[r2SCAN+rVV10] film of I-42d AgInS2(101) on F-43m InP(110): work of separation = 0.797 J m⁻², minimum interfacial distance = 2.14 Å, interfacial dipole = 0.519 eV
[r2SCAN+rVV10] film of R-3m Bi2Te3(0001) on I4/mmm Bi2O2Te(103): work of separation = 0.377 J m⁻², minimum interfacial distance = 3.28 Å, interfacial dipole = 0.0824 eV